{"formula": "wurtzite AlN with Mg on 25% of the cation sites and Ta on 12.5% of the cation sites", "case": "(0001) film at -3% biaxial strain, one quasi-random Al30Mg12Ta6N48 cell", "xc": "DFT-LDA", "remark": "not checked against measurements", "open-circuit longitudinal sound velocity along the c axis [km s⁻¹]": 8.36}
{"formula": "a vacancy of S in free-standing monolayer SnS (puckered)", "xc": "dielectric-dependent range-separated hybrid r²SCAN", "remark": "an unsure charge correction; such values missed their lab check", "(2+/+) defect level above the top of the valence band [eV]": 1.11, "(2+/+) defect level below the bottom of the conduction band [eV]": 1.97, "(+2/+1) charge transition level relative to the vacuum level [eV]": -4.56, "(-/2-) defect level above the top of the valence band [eV]": 2.45, "(-/2-) defect level below the bottom of the conduction band [eV]": 0.63, "(-1/-2) charge transition level relative to the vacuum level [eV]": -3.22}